Relaxed structures from a DFT study of interstitial C near the interface of amorphous Al2O3 on amorphous InGa3Zn2O8

They can include metastable forms and reference structures, such as a clean host or a free molecule. Learned potentials proposed many of the starting structures, and made any amorphous part.

A periodic cell (Al52CGa30In10O158Zn20, charge +1, net moment 1 μB), relaxed in HSE06:
271
Lattice="11 0 0 0 11 0 0 0 25.3497" pbc="T T T"
In 2.471 3.888 0.339
O 7.843 9.32 0.253
O 0.346 10.013 0.28
Zn 7.181 0.157 0.534
Zn 3.613 0.755 0.651
O 5.652 7.132 0.72
C 9.063 5.586 0.8
Ga 5.548 5.175 0.929
Ga 3.515 7.328 0.948
Ga 9.591 9.137 1.002
O 5.782 3.144 1.138
O 3.698 5.444 1.084
O 1.611 7.838 1.211
O 8.169 6.144 1.337
In 0.205 6.296 1.393
O 8.87 3.35 1.643
O 0.231 1.162 1.673
O 2.984 2.351 1.662
Zn 10.795 3.041 1.657
O 3.375 10.196 1.726
Zn 1.526 9.835 1.835
O 6.227 0.358 2.195
O 8.996 10.539 2.201
O 0.781 4.515 2.41
O 9.97 7.861 2.44
Ga 6.018 2.105 2.602
O 4.035 7.842 2.699
O 6.011 5.398 2.789
Ga 10.316 0.448 3.105
Zn 8.124 4.134 3.235
Ga 5.703 7.218 3.211
O 7.263 8.101 3.217
Ga 2.825 2.077 3.44
Ga 3.909 9.939 3.445
In 7.282 10.114 3.51
O 0.509 9.986 3.573
O 7.301 2.483 3.866
O 4.66 2.563 3.857
Zn 4.756 4.578 3.941
O 1.075 6.782 3.864
Ga 10.993 8.243 3.947
Zn 8.638 7.075 3.965
O 2.924 0.422 4.12
Ga 1.314 4.844 4.133
O 10.067 1.803 4.324
Zn 2.951 7.158 4.256
O 5.43 9.869 4.452
O 1.794 2.982 4.614
O 8.581 5.325 4.59
O 3.13 5.23 4.726
O 2.97 8.966 4.96
O 8.594 10.726 5.006
O 5.117 7.235 5.067
Ga 8.342 1.6 5.159
Zn 1.694 10.465 5.163
O 9.892 7.994 5.414
Ga 5.431 2.464 5.587
O 5.88 4.253 5.658
Zn 10.723 2.913 5.842
O 0.532 4.718 5.843
Ga 4.613 8.869 5.937
O 6.658 1.222 6.099
Zn 4.777 5.902 6.371
O 8.785 2.857 6.513
In 7.732 4.898 6.5
In 2.43 3.848 6.578
Zn 10.731 6.326 6.624
In 9.131 9.601 6.695
O 0.579 10.266 6.67
O 4.023 2.429 6.775
O 4.516 10.46 6.984
O 7.098 9.209 7.228
Ga 6.29 10.842 7.292
O 1.355 7.073 7.406
O 0.948 2.465 7.475
O 9.201 5.799 7.571
O 6.251 6.094 7.64
O 3.646 5.096 7.746
O 4.201 8.071 7.749
Zn 1.444 0.576 7.836
Ga 0.887 8.747 7.781
O 8.943 0.242 8.128
O 10.117 8.728 8.367
Ga 4.461 1.912 8.477
In 8.053 2.16 8.457
O 6.137 1.128 8.687
Zn 2.891 6.722 8.687
Ga 3.855 9.805 8.659
O 7.114 4.004 8.765
In 6.164 7.862 8.791
O 3.156 0.746 8.918
Ga 5.393 4.855 8.887
O 2.021 9.57 8.906
Ga 0.363 2.755 9.247
Zn 8.834 5.088 9.304
O 9.621 3.202 9.536
O 0.273 0.895 9.742
O 4.525 3.301 9.672
O 5.435 9.678 9.665
O 1.625 3.964 9.835
Ga 9.488 7.889 9.86
Ga 9.605 10.974 9.852
O 4.856 6.301 9.962
O 7.768 7.323 9.971
Zn 1.962 0.096 10.416
O 10.051 6.246 10.427
Zn 6.274 0.216 10.569
O 8.2 1.009 10.587
O 2.098 6.948 10.597
Ga 3.098 3.353 10.835
O 9.818 9.455 10.94
In 0.764 5.428 11.17
O 2.982 9.808 11.362
O 2.456 1.779 11.564
In 9.136 2.579 11.688
Zn 7.858 6.326 11.745
Ga 4.457 6.361 11.768
Ga 2.21 8.28 11.9
O 10.964 3.555 11.97
O 3.557 4.676 12.043
O 5.322 1.005 12.076
O 8.179 4.441 12.124
O 6.088 6.902 12.416
Zn 3.706 0.111 12.591
O 10.316 1.102 12.83
Ga 9.868 9.077 12.803
Ga 1.104 1.544 12.853
O 3.498 7.452 12.979
O 8.499 7.849 12.951
O 0.636 8.307 12.981
O 0.655 5.628 13.277
Ga 6.191 1.847 13.418
O 1.982 0.063 13.547
Ga 6.744 8.237 13.545
O 8.036 2.102 13.62
O 5.996 3.656 13.678
Al 0.06 4.049 13.689
Zn 4.126 4.14 13.776
Al 7.819 4.085 13.826
O 6.557 10.028 13.789
O 1.293 2.862 14.081
Al 0.722 7.039 14.263
O 9.721 10.022 14.377
Ga 9.45 0.944 14.579
O 9.548 4.032 14.586
O 7.509 5.593 14.793
Al 3.753 7.487 14.834
O 4.227 5.699 15.025
O 5.532 1.351 15.123
O 5.8 7.604 15.098
O 3.382 9.291 15.086
Al 2.016 10.459 15.184
O 2.103 6.774 15.263
O 10.336 7.267 15.286
Al 6.491 10.833 15.325
O 3.314 3.425 15.502
Al 5.897 5.781 15.636
Al 8.787 6.477 15.736
O 8.094 0.35 15.908
O 10.554 1.904 15.88
Al 1.459 2.51 15.855
Al 2.572 5.117 15.883
Al 9.965 8.982 15.851
O 2.294 0.958 16.049
O 0.869 4.275 16.13
O 8.307 8.213 16.086
O 0.664 9.643 16.055
Al 4.815 2.691 16.169
Al 9.879 3.568 16.396
O 5.859 4.114 16.49
O 5.766 9.794 16.522
Al 6.63 8.209 16.732
Al 4.098 9.352 16.73
O 8.167 2.853 16.936
O 9.052 5.173 16.93
O 4.101 7.639 16.982
O 6.762 6.364 17.174
Al 7.395 4.396 17.355
Al 8.061 1.196 17.475
O 4.369 1.912 17.645
O 2.706 5.31 17.618
O 2.911 10.176 17.61
O 1.612 2.525 17.811
Al 1.158 9.595 17.801
Al 2.734 1.001 17.915
Al 2.955 6.979 18.141
O 10.373 3.458 18.242
Al 1.259 4.345 18.23
O 10.301 9.096 18.207
O 6.629 0.601 18.332
O 1.487 7.934 18.256
O 9.451 0.811 18.496
O 6.942 8.526 18.456
O 0.973 0.2 18.611
Al 0.011 1.806 18.575
O 0.203 5.722 18.625
Al 7.348 6.831 18.921
Al 9.562 5.047 18.992
Al 10.839 7.426 19.003
O 7.605 4.73 19.083
O 9.079 6.837 19.116
Al 5.196 1.506 19.177
Al 6.475 10.041 19.381
Al 9.561 10.253 19.373
O 4.815 9.334 19.617
O 3.482 0.882 19.653
O 3.602 6.801 19.749
O 1.991 4.25 20.003
O 6.007 2.876 20.094
O 6.073 6.422 20.077
O 8.056 10.059 20.229
O 0.552 1.897 20.289
Al 1.078 0.147 20.493
Al 6.209 4.673 20.464
O 5.782 0.415 20.615
Al 5.008 7.815 20.604
O 2.173 9.716 20.587
O 0.255 7.468 20.731
Al 3.855 10.415 20.67
O 9.847 4.723 20.764
Al 3.049 5.484 20.752
O 10.521 10.348 20.812
Al 1.442 3.059 21.198
Al 6.591 1.777 21.417
O 4.472 4.596 21.354
Al 1.825 8.137 21.54
Al 0.212 5.796 21.59
O 6.348 8.562 21.589
O 8.291 2.191 21.852
O 1.978 6.281 21.883
O 3.711 8.239 21.858
Al 7.732 9.503 21.878
Al 8.84 3.942 21.977
O 7.262 4.795 21.97
O 2.818 2.416 22.155
O 1.13 0.369 22.289
O 0.674 4.062 22.378
O 4.002 10.911 22.495
Al 4.218 3.375 22.604
Al 10.744 10.167 22.606
O 9.22 9.017 22.721
O 5.703 2.415 22.813
O 7.209 0.011 22.871
Al 2.586 0.855 23.02
O 10.244 6.038 23.067
O 0.921 8.82 23.061
Al 8.521 1.256 23.386
Al 6.688 5.736 23.368
O 5.136 6.4 23.412
Al 4.31 7.899 23.448
Al 5.475 10.732 23.473
Al 9.448 7.479 23.605
O 9.316 3.69 23.702
O 10.044 0.482 23.836
Al 0.02 4.323 23.975
O 7.738 7.049 23.98
O 5.5 9.095 24.139
O 4.076 3.418 24.368
O 2.999 8.035 24.62
O 2.162 0.774 24.693
Al 5.723 2.59 24.704
O 6.657 4.511 24.725
O 7.629 1.898 24.812
Al 1.162 8.461 24.809
O 5.285 0.793 24.9
O 0.434 2.81 25.042
Al 6.696 8.106 25.025
O 1.052 5.295 25.051
O 10.35 7.83 25.094
Al 0.42 0.918 25.182
Ga 8.305 3.672 25.279

A periodic cell (Al52CGa30In10O158Zn20), relaxed in HSE06:
271
Lattice="11 0 0 0 11 0 0 0 25.3497" pbc="T T T"
O 7.842 9.367 0.215
O 0.311 9.966 0.27
In 2.56 3.941 0.373
Zn 7.274 0.242 0.562
Zn 3.628 0.739 0.647
O 5.622 7.217 0.674
C 9.036 5.397 0.823
Ga 3.501 7.34 0.949
Ga 9.572 9.144 0.947
Ga 5.669 5.281 0.988
O 3.767 5.48 1.062
O 5.848 3.231 1.183
O 1.549 7.758 1.171
In 0.095 6.209 1.283
O 8.043 5.908 1.389
O 9.037 3.048 1.634
Zn 10.973 2.971 1.613
O 0.347 1.072 1.702
O 3.023 2.35 1.658
O 3.313 10.193 1.732
Zn 1.471 9.775 1.858
O 6.237 0.409 2.196
O 8.967 10.579 2.155
O 0.916 4.481 2.348
O 9.86 7.872 2.395
Ga 6.035 2.157 2.619
O 3.923 7.874 2.735
O 5.894 5.558 2.866
Ga 10.289 0.457 3.082
Zn 8.409 6.713 3.23
O 7.173 8.129 3.215
Zn 8.627 3.745 3.326
Ga 5.577 7.327 3.344
Ga 2.819 2.074 3.435
Ga 3.845 9.947 3.453
In 7.258 10.128 3.499
O 0.406 9.927 3.571
O 7.284 2.464 3.943
O 4.651 2.58 3.873
Zn 4.718 4.599 3.947
O 0.958 6.767 3.871
Ga 10.792 8.184 3.97
O 2.854 0.42 4.125
Ga 1.293 4.85 4.108
O 10.008 1.858 4.292
Zn 2.81 7.193 4.287
O 8.69 5.266 4.42
O 5.382 9.87 4.436
O 1.786 2.988 4.609
O 3.092 5.269 4.744
O 2.919 8.981 5.008
O 8.59 10.713 4.999
Zn 1.59 10.434 5.126
Ga 8.314 1.555 5.229
O 5.07 7.289 5.164
Ga 5.454 2.484 5.589
O 10.033 8.058 5.615
O 5.886 4.282 5.663
O 0.518 4.726 5.833
Zn 10.714 2.926 5.864
Ga 4.561 8.916 5.974
O 6.641 1.215 6.151
In 7.767 4.968 6.334
Zn 4.773 5.913 6.414
O 8.768 2.88 6.515
In 2.429 3.883 6.561
Zn 10.73 6.365 6.582
In 9.106 9.594 6.716
O 0.574 10.33 6.708
O 4.032 2.462 6.774
O 4.517 10.481 7.027
O 7.089 9.21 7.266
Ga 6.295 10.846 7.373
O 0.95 2.492 7.473
O 9.185 5.778 7.51
O 1.312 7.094 7.486
O 6.277 6.073 7.654
Zn 1.494 0.616 7.811
O 3.629 5.114 7.766
O 4.19 8.086 7.799
Ga 0.851 8.787 7.787
O 8.88 0.279 8.105
Ga 4.447 1.934 8.478
In 8.036 2.211 8.484
O 10.106 8.87 8.484
O 6.123 1.164 8.726
Zn 2.865 6.74 8.706
Ga 3.849 9.807 8.702
In 6.162 7.856 8.799
O 3.147 0.766 8.932
O 7.108 4.016 8.936
Ga 5.412 4.861 8.923
O 2.016 9.573 8.922
Ga 0.356 2.76 9.243
Zn 8.791 5.129 9.262
O 9.626 3.228 9.54
O 0.253 0.899 9.736
O 4.5 3.317 9.678
O 5.454 9.7 9.675
Ga 9.601 10.946 9.807
O 1.61 3.966 9.853
Ga 9.488 7.922 9.924
O 4.865 6.314 9.98
O 7.771 7.329 9.986
Zn 1.926 0.082 10.407
O 10.052 6.253 10.399
Zn 6.294 0.236 10.585
O 8.216 1.005 10.585
O 2.101 6.941 10.635
Ga 3.083 3.358 10.845
O 9.795 9.481 11.004
In 0.743 5.43 11.178
O 2.976 9.812 11.358
O 2.45 1.775 11.567
In 9.142 2.577 11.686
Zn 7.855 6.314 11.754
Ga 4.455 6.367 11.781
Ga 2.209 8.287 11.922
O 10.965 3.554 11.991
O 5.33 1.014 12.089
O 8.198 4.442 12.15
O 3.56 4.677 12.055
O 6.093 6.896 12.434
Zn 3.701 0.132 12.567
O 10.318 1.095 12.855
Ga 1.103 1.539 12.861
Ga 9.866 9.092 12.858
O 3.511 7.467 12.992
O 8.512 7.836 12.978
O 0.639 8.317 13.008
O 0.639 5.639 13.292
Ga 6.202 1.846 13.433
O 1.994 0.062 13.549
O 8.044 2.101 13.63
Ga 6.756 8.229 13.563
O 6.006 3.654 13.694
Al 0.068 4.052 13.707
Zn 4.137 4.137 13.78
Al 7.83 4.079 13.841
O 6.577 10.022 13.798
O 1.305 2.862 14.082
Al 0.722 7.048 14.286
O 9.73 10.015 14.443
Ga 9.459 0.935 14.602
O 9.556 4.026 14.605
O 7.518 5.589 14.808
Al 3.768 7.493 14.845
O 4.236 5.7 15.028
O 5.536 1.343 15.132
O 5.808 7.599 15.112
O 3.416 9.297 15.099
Al 2.049 10.461 15.184
O 2.116 6.78 15.266
O 10.353 7.267 15.335
Al 6.5 10.826 15.334
O 3.327 3.424 15.503
Al 5.904 5.778 15.643
Al 8.796 6.478 15.748
O 8.091 0.362 15.919
O 10.568 1.904 15.893
Al 1.476 2.515 15.854
Al 2.587 5.121 15.881
Al 9.987 8.98 15.943
O 2.314 0.965 16.045
O 0.71 9.633 16.047
O 0.889 4.28 16.12
O 8.31 8.203 16.103
Al 4.822 2.686 16.174
Al 9.875 3.559 16.402
O 5.861 4.11 16.494
O 5.787 9.784 16.534
Al 6.642 8.198 16.754
Al 4.122 9.35 16.751
O 8.165 2.855 16.948
O 9.053 5.168 16.941
O 4.105 7.636 16.993
O 6.758 6.353 17.188
Al 7.39 4.398 17.366
Al 8.047 1.198 17.489
O 2.72 5.311 17.614
O 2.93 10.188 17.607
O 4.38 1.915 17.654
O 1.626 2.527 17.804
Al 1.193 9.602 17.785
Al 2.75 1.009 17.914
O 10.284 9.098 18.12
O 10.389 3.458 18.227
Al 1.272 4.348 18.221
Al 2.958 6.977 18.151
O 6.626 0.59 18.341
O 1.493 7.945 18.261
O 9.464 0.817 18.471
O 6.945 8.507 18.479
O 0.973 0.194 18.59
Al 0.02 1.804 18.552
O 0.214 5.729 18.58
Al 7.349 6.811 18.945
Al 9.575 5.05 18.961
Al 10.845 7.42 18.985
O 7.607 4.736 19.091
O 9.088 6.841 19.101
Al 5.205 1.5 19.189
Al 9.574 10.259 19.336
Al 6.467 10.007 19.423
O 4.782 9.323 19.573
O 3.471 0.889 19.655
O 3.591 6.795 19.763
O 2.004 4.254 19.99
O 6.019 2.852 20.113
O 6.063 6.407 20.093
O 8.08 10.114 20.206
O 0.562 1.889 20.265
Al 1.09 0.142 20.475
Al 6.211 4.651 20.487
O 5.757 0.39 20.607
Al 5.004 7.819 20.593
O 2.179 9.716 20.572
O 9.881 4.716 20.711
O 0.261 7.461 20.71
Al 3.868 10.414 20.668
Al 3.05 5.48 20.775
O 10.542 10.318 20.773
Al 1.462 3.045 21.168
Al 6.628 1.718 21.442
O 4.468 4.575 21.364
Al 1.825 8.142 21.526
O 6.372 8.644 21.471
Al 0.197 5.791 21.592
O 8.317 2.235 21.773
O 3.711 8.268 21.844
O 1.965 6.284 21.893
Al 7.737 9.586 21.864
Al 8.87 3.99 21.952
O 7.282 4.818 21.975
O 2.812 2.402 22.158
O 1.121 0.366 22.269
O 0.682 4.046 22.341
O 4.011 10.929 22.49
Al 4.229 3.34 22.605
Al 10.73 10.164 22.584
O 9.202 9.027 22.698
O 7.216 0.12 22.807
O 5.718 2.402 22.811
Al 2.58 0.832 23.015
O 10.099 5.981 22.984
O 0.911 8.813 23.039
O 5.137 6.462 23.332
Al 8.641 1.468 23.386
Al 6.665 5.744 23.372
Al 4.305 7.954 23.444
Al 5.497 10.831 23.475
O 9.372 3.471 23.64
Al 9.401 7.463 23.56
O 10.055 0.48 23.825
Al 0.078 4.11 23.963
O 7.704 7.069 23.986
O 5.518 9.16 24.074
O 4.085 3.408 24.363
O 2.995 8.069 24.621
O 2.181 0.661 24.683
Al 5.766 2.664 24.726
O 6.63 4.505 24.688
O 7.642 1.949 24.817
Al 1.14 8.432 24.79
O 5.303 0.852 24.924
O 0.495 2.683 25.013
O 1.044 5.19 24.98
O 10.323 7.805 25.034
Al 6.681 8.169 24.993
Al 0.452 0.832 25.181
Ga 8.379 3.704 25.315

A periodic cell (Al52Ga30In10O158Zn20), relaxed in r2SCAN:
270
Lattice="11 0 0 0 11 0 0 0 25.3497" pbc="T T T"
Ga 8.281 3.915 0.03
In 2.583 3.896 0.216
O 7.834 9.306 0.253
O 0.32 9.952 0.33
O 9.977 4.516 0.381
Zn 7.231 0.189 0.559
Zn 3.657 0.781 0.692
O 5.636 7.07 0.719
Ga 3.514 7.227 1.035
Ga 9.569 9.103 1.01
O 5.622 3.151 1.13
Ga 5.872 5.193 1.113
O 3.771 5.327 1.328
In 0.054 6.205 1.25
O 1.579 7.749 1.264
Zn 0.014 3.137 1.493
O 7.687 4.844 1.52
O 10.981 1.255 1.559
O 2.843 2.352 1.68
Zn 1.56 9.704 1.833
O 3.36 10.239 1.795
O 6.203 0.378 2.221
O 8.949 10.48 2.225
O 9.887 7.733 2.398
O 0.676 4.608 2.494
Ga 6 2.147 2.585
O 3.952 7.842 2.785
Ga 10.258 0.465 3.065
O 5.795 5.484 3.105
Zn 4.073 4.627 3.214
O 7.194 8.082 3.246
Zn 7.618 4.525 3.418
Ga 2.755 2.086 3.473
Ga 5.589 7.287 3.474
O 0.459 9.983 3.506
Ga 3.852 9.955 3.521
O 7.436 2.59 3.641
In 7.222 10.123 3.554
O 4.597 2.69 3.79
Ga 10.898 8.243 3.903
O 0.99 6.825 4.092
Zn 8.556 7.119 4.088
O 2.893 0.46 4.204
Ga 1.164 4.895 4.217
O 10.077 1.8 4.305
Zn 2.857 7.189 4.42
O 5.375 9.818 4.513
O 1.698 2.99 4.64
O 3.034 5.222 4.724
O 8.634 5.394 4.751
O 2.872 9.025 5.039
O 8.547 10.802 5.005
Ga 8.297 1.702 5.065
Zn 1.567 10.515 5.136
O 4.965 7.296 5.247
O 9.819 8.073 5.414
Ga 5.338 2.613 5.521
O 6.542 1.269 5.85
Zn 10.738 2.843 5.842
O 6.037 4.25 5.756
O 0.46 4.704 5.953
Ga 4.475 8.912 6.074
Zn 4.849 5.722 6.264
O 8.786 2.842 6.514
In 2.389 3.896 6.61
Zn 10.713 6.39 6.624
O 0.468 10.296 6.639
In 7.805 4.934 6.651
In 9.15 9.707 6.705
O 3.974 2.473 6.754
O 4.459 10.538 7.033
Ga 6.253 10.939 7.114
O 7.085 9.315 7.213
O 1.383 7.112 7.374
O 0.956 2.414 7.492
O 3.663 5.138 7.736
O 9.263 5.892 7.716
O 6.24 6.168 7.656
Ga 0.875 8.776 7.747
Zn 1.514 0.558 7.807
O 4.145 8.176 7.893
O 9.022 0.298 8.163
Ga 4.497 1.977 8.446
O 10.122 8.748 8.38
In 8.094 2.194 8.481
O 6.18 1.186 8.567
Zn 2.913 6.75 8.691
O 7.168 4.073 8.815
In 6.175 7.947 8.792
O 1.969 9.756 8.796
Ga 3.866 9.908 8.779
Ga 5.42 4.927 8.896
O 3.215 0.834 9.002
Ga 0.39 2.753 9.255
Zn 8.859 5.106 9.419
O 9.661 3.243 9.571
O 4.58 3.352 9.669
O 5.465 9.742 9.741
O 1.65 3.975 9.829
O 0.258 0.95 9.867
Ga 9.5 7.902 9.863
Ga 9.617 10.991 9.896
O 4.847 6.348 9.984
O 7.76 7.41 10.012
Zn 1.928 0.138 10.424
Zn 6.331 0.266 10.536
O 8.196 1.051 10.596
O 10.02 6.281 10.56
O 2.037 6.988 10.555
Ga 3.136 3.362 10.82
O 9.843 9.47 10.966
In 0.777 5.416 11.211
O 3 9.806 11.256
O 2.51 1.787 11.567
In 9.194 2.599 11.719
Zn 7.92 6.348 11.75
Ga 4.502 6.365 11.792
Ga 2.213 8.296 11.872
O 5.342 1.028 12.046
O 3.557 4.693 12.046
O 0.02 3.559 12.065
O 8.183 4.447 12.107
O 6.134 6.878 12.448
Zn 3.719 0.135 12.511
O 10.321 1.048 12.818
Ga 1.105 1.524 12.804
Ga 9.894 9.101 12.827
O 3.519 7.484 12.957
O 8.538 7.848 12.99
O 0.668 8.336 12.996
O 0.728 5.645 13.313
Ga 6.205 1.845 13.409
O 2.008 0.021 13.492
O 8.052 2.1 13.629
Ga 6.775 8.239 13.556
O 6 3.658 13.669
Al 0.182 4.066 13.843
Zn 4.116 4.109 13.77
Al 7.835 4.09 13.814
O 6.58 10.031 13.787
O 1.387 2.781 14.05
Al 0.754 7.072 14.281
O 9.743 10.016 14.421
Ga 9.466 0.93 14.587
O 9.556 4.026 14.573
O 7.52 5.593 14.789
Al 3.783 7.5 14.812
O 4.231 5.696 15.001
O 5.544 1.347 15.122
O 5.801 7.601 15.1
O 3.42 9.292 15.101
Al 2.048 10.453 15.148
O 2.136 6.823 15.287
O 10.371 7.271 15.318
Al 6.503 10.829 15.33
O 3.33 3.424 15.521
Al 5.902 5.773 15.625
Al 8.815 6.474 15.717
Al 1.518 2.501 15.826
O 8.106 0.344 15.918
O 10.582 1.899 15.87
O 0.857 4.291 15.879
Al 2.567 5.134 15.86
Al 9.988 8.983 15.917
O 2.33 0.939 16.044
O 8.314 8.201 16.083
O 0.711 9.639 16.053
Al 4.832 2.681 16.172
Al 9.88 3.559 16.372
O 5.87 4.107 16.48
O 5.786 9.783 16.53
Al 6.643 8.193 16.74
Al 4.119 9.337 16.756
O 8.181 2.847 16.93
O 9.069 5.17 16.922
O 4.13 7.623 17.024
O 6.766 6.347 17.177
Al 7.405 4.396 17.344
Al 8.065 1.191 17.484
O 2.674 5.293 17.607
O 2.946 10.174 17.641
O 4.393 1.91 17.656
O 1.638 2.562 17.778
Al 1.196 9.602 17.8
Al 2.761 1.001 17.92
O 10.413 3.463 18.21
Al 2.963 6.964 18.166
O 10.298 9.101 18.169
O 6.641 0.578 18.332
O 1.501 7.941 18.277
Al 1.305 4.333 18.354
O 9.465 0.812 18.499
O 6.972 8.512 18.461
O 0.994 0.214 18.601
Al 0.024 1.803 18.566
O 0.228 5.722 18.598
Al 7.354 6.814 18.934
Al 9.583 5.044 18.967
Al 10.856 7.418 19.015
O 7.632 4.701 19.074
O 9.093 6.83 19.113
Al 5.218 1.493 19.198
Al 6.473 10.006 19.384
Al 9.557 10.247 19.377
O 4.813 9.274 19.615
O 3.479 0.883 19.661
O 3.581 6.769 19.786
O 6.058 2.798 20.136
O 1.991 4.238 20.071
O 6.058 6.374 20.055
O 8.056 10.07 20.243
O 0.558 1.903 20.289
Al 6.231 4.609 20.448
Al 1.094 0.146 20.502
O 5.741 0.338 20.588
Al 5.02 7.777 20.635
O 2.185 9.715 20.596
O 9.906 4.7 20.723
O 0.265 7.444 20.75
Al 3.89 10.405 20.676
Al 3.062 5.469 20.826
O 10.54 10.318 20.807
Al 1.409 3.044 21.28
O 4.492 4.539 21.334
Al 6.664 1.592 21.488
Al 1.833 8.135 21.558
O 6.396 8.506 21.58
Al 0.217 5.767 21.657
O 8.344 2.144 21.774
Al 8.859 3.911 21.895
O 7.307 4.804 21.914
O 1.984 6.284 21.94
O 3.713 8.249 21.882
Al 7.715 9.54 21.912
O 2.814 2.364 22.164
O 1.121 0.363 22.304
O 0.666 4.075 22.448
Al 4.265 3.279 22.545
O 4.016 10.895 22.516
Al 10.727 10.162 22.624
O 7.132 0.054 22.809
O 5.75 2.353 22.809
O 9.204 9.012 22.765
Al 2.591 0.805 23.053
O 10.15 5.981 23.076
O 0.924 8.808 23.094
Al 6.661 5.706 23.315
O 5.119 6.396 23.322
Al 8.774 1.659 23.494
Al 4.295 7.885 23.477
Al 5.481 10.744 23.522
O 9.324 3.451 23.582
Al 9.393 7.441 23.622
O 10.086 0.512 23.868
Al 10.984 4.287 24.112
O 7.709 6.985 24.053
O 5.488 9.083 24.163
O 4.111 3.388 24.295
O 6.636 4.412 24.55
O 2.214 0.581 24.732
Al 5.779 2.647 24.697
O 3.012 7.961 24.692
Al 1.174 8.381 24.833
O 5.336 0.819 24.944
O 0.714 2.728 24.913
O 7.738 1.986 24.987
O 1.237 5.361 24.972
O 10.333 7.738 25.112
Al 6.674 8.087 25.054
Al 0.463 0.872 25.162
